cleavage of the Ge–Ge bond in GeHF2-GeH3 (Ge cluster model) by HF in aqueous solution, 1 M etchant, 3 more waters treated explicitly, associative channel | ωB97M-V/SMD//B3LYP-D4 (remark: this method missed its lab check; the change with temperature is unreliable; the vibrations don't confirm a saddle; ωB97M-V's barriers for Ge and SiGe are far above those from measured etch rates) | Gibbs energy barrier at 80 °C (largest rise from the reactants or any minimum reached first) 170.1 kJ/mol | log10 of the Eyring rate per bond in s⁻¹ (80 °C, 1 mol/L of etchant) -12.3
2×1-reconstructed clean Ge(001), reaction GeH4(g) → GeH3* + H* (dissociative adsorption; GeH3 goes to the Ge atom and H to the Ga atom) at the two atoms of one dimer (bare Ge and bare Ga), 2.56 nm² simulation cell | r2SCAN+rVV10 (remark: not checked against measurements) | adsorption energy before reaction (negative if bound) -0.37 eV | reaction energy (from the separated reactants to the product) -1.12 eV
indium zinc oxide (amorphous, 1 In per 2 Zn), O atom (bonded to 1 In and 3 Zn; 3.92 Å from the defect) at interstitial H (charge +1; as a hydroxyl; nearest metals Zn at 2.5 Å, Zn at 2.6 Å, In at 2.6 Å, In at 2.6 Å and Zn at 2.8 Å) | LAK on r2SCAN geometries (remark: such values missed their lab check; a learned potential made the glass) | quadrupole coupling C_Q of ¹⁷O 1.84 MHz
methyl-functionalized amorphous SiO2 (model of SiOCH) with 2.8 Si-CH3/nm² and 1.4 OH/nm², reaction Ru(tmm)(CO)3 → Ru(tmm)(CO)2* + CO (Ru(tmm)(CO)3 = tricarbonyl(trimethylenemethane)ruthenium) at a full inhibitor layer of butyl(dimethylamino)dimethylsilane (bound by SiMe2(nBu)(NMe2) + H* → SiC6H15* + C2H7N; 0.7 per nm²), 1.45 nm² periodic slab model | optB88-vdW//r2SCAN+rVV10 (remark: not checked against measurements; one patch of a glass that a learned potential made; the slab may have a lower form) | reaction energy (from the separated reactants to the adsorbed products) 1.07 eV | reaction energy (from the separated reactants to the separated products) 1.36 eV